DFT results

According to GGA-PBEsol, a N atom occupying a C lattice site (next to 2 Tc and 4 U) in orthorhombic UTcC₂ (uranium technetium carbide) (Pnma, No. 62) (6.25% N doping) has a density of states within about 0.4 eV of the Fermi energy of 1.185 states/eV per atom.
Measurements on SnO2 (P42/mnm) find an electron affinity of 4.8 eV. At the r²SCAN+SOC level, the (101) surface of rutile SnO2 (P42/mnm) (10.7 Å film) shows an EA of 6.16 eV.
At the RS-DDH level, a Sc atom occupying a Ti lattice site in tetragonal Ba₂ZrTiO₆ (barium zirconium titanium oxide) (P4mm, No. 99) (substituted fraction x = 1/4) shows a calculated electronic gap between occupied and empty levels of 0.000 eV.
According to LDA, a (100)-oriented surface of orthorhombic ScTaCo₂Bi₂ intermetallic (Pmn2₁, No. 31) (4.3 Å thick film) has a valence band maximum below the vacuum level of 4.29 eV.
At the HSE level, rhombohedral NaLuSe₂ (sodium lutetium selenide) (R3̄m, No. 166) shows a calculated direct gap E_g,dir of 3.973 eV.
According to MACE-MPA-0 (machine-learned potential), monoclinic In₄Au₄Ca₂SrBa (C2/m, No. 12) has a heat of formation of -0.63 eV atom⁻¹.
According to r²SCAN+rVV10, Fe substituting for Rh (7-fold site) in Nb4Rh5As5 (C2) (1 in 10) has a total magnetic moment per cell of 1 μB and a maximum local spin moment of 1.365 μB.
According to GGA-PBEsol, KRb3Na2Ir2Br12 (Cm) has a theoretical density of 4.292 g/cc, an average distance from each atom to its closest neighbor of 2.721 Å, a cell parameter a of 18.94 Å, a unit-cell parameter b of 7.307 Å, a cell parameter along the c axis of 12.65 Å and a conventional unit cell angle β of 131.9 °.
According to WC, the (100) surface of Pt2AuAg8 (C2/m) (21.0 Å film) (remark: doubtful: it includes the strain energy of another functional's geometry) has a specific surface energy of 1.85 J/m2.
According to MACE-MPA-0 (machine-learned potential), tetragonal MgPd₄Zn₃ intermetallic (P4/mmm, No. 123) has a heat of formation of -0.61 eV atom⁻¹.
According to HSE, a (101̄0)-oriented surface of hexagonal CrRu₃ intermetallic (P6₃/mmc, No. 194) (11.5 Å thick film) has a work function φ of 4.64 eV.
According to HSE, orthorhombic Ca₃CrN₃ (calcium chromium nitride) (Cmcm, No. 63) (remark: doubtful: differences from other cells or methods may come from unequal k-meshes, smearings or other settings) has a maximum local spin moment of 0.863 μB.
At the r²SCAN level, a (001)-oriented surface of monoclinic FePdSb₄ (iron palladium antimonide) (P2₁/c, No. 14) (12.8 Å thick film) shows an average distance from each atom to its closest neighbor of 2.549 Å, a vertical distance between the film's topmost and bottommost nuclei of 10.50 Å and a shortest interatomic distance d_min of 2.426 Å.
At the MACE-MPA-0 (machine-learned potential) level, tetragonal Hf₄TiC₅ (hafnium titanium carbide) (I4/m, No. 87) shows a polycrystalline shear modulus in the Voigt-Reuss-Hill approximation of 196.5 GPa, a VRH Young's modulus of 474.1 GPa, an elastic tensor component C11 of 540.0 GPa, an elastic tensor component C12 of 140.2 GPa, an elastic tensor component C13 of 127.7 GPa and an elastic tensor component C33 of 552.3 GPa.
According to HISS+SOC, tetragonal RuCs₂O₂Cl₄ (I4/mmm, No. 139) has a calculated band gap of 4.03 eV.
According to r²SCAN+SOC, a Hg atom occupying a Ga lattice site in tetragonal Zr₂Pt₂GaBi intermetallic (I4̄2d, No. 122) (substituted fraction x = 1/4) has a calculated max. energy gap near E_F of 0.834 eV and a calculated electronic gap between occupied and empty levels of 0.000 eV.